We ran HSE06 on CsKIn3 (space group I4/mmm) (remark: doubtful: it includes the strain energy of another functional's geometry) and found that its ΔH_mix relative to Cs₂In₃ (I4/mmm) and K₂In₃ (I4/mmm) is 1.445 meV per atom.